Calculated properties

Ir deposition on an Ir(111) substrate by thermal ALD with sequential exposures to Ir(CH2CHCH2)3 and then (CH3)3CNH2, doses: 10 Pa for 2 s then 100 Pa for 10 s, with 5 s purges; a mean-field microkinetic model on rev-vdW-DF2 (worse than guessing on published processes) (remark: this model missed its lab check; the precursor already loosens a ligand as it lands; the model has no sink for the precursor's carbon, so any that stays limits growth; no growth of Ir, with solid C favoured; that may be false, as this functional puts deposition too far uphill); net Ir deposition per ALD cycle at 200 °C: 0.019 atoms/nm²